Calculated properties

At the PBE0-D3(BJ)//ωB97X-D3(BJ) level, the gas-phase dissociation HfCp(NMe2)3 → Hf(NMe2)3 + Cp (remark: not checked against measurements) shows a bond dissociation energy (BDE) at 0 K of 4.22 eV. According to r²SCAN-D4//ωB97X-D3(BJ), the gas-phase dissociation CH2NMe2 → NMe2 + CH2 (parent molecule: dimethylaminomethyl radical) (remark: not checked against measurements) has a bond dissociation energy (BDE) at 0 K of 3.82 eV. According to B2GP-PLYP-D3(BJ)//ωB97X-D3(BJ), gas-phase RuBr$_{2}$(CO)$_{3}$ fragmentation yielding RuBr$_{2}$(CO)$_{2}$ and CO (remark: not checked against measurements) has a bond dissociation energy (BDE) at 0 K of 1.42 eV. According to r²SCAN-D4//ωB97X-D3(BJ), the gas-phase dissociation SiMe2(iBu) → SiMe2 + iBu (remark: not checked against measurements) has a bond dissociation energy (BDE) at 0 K of 2.66 eV.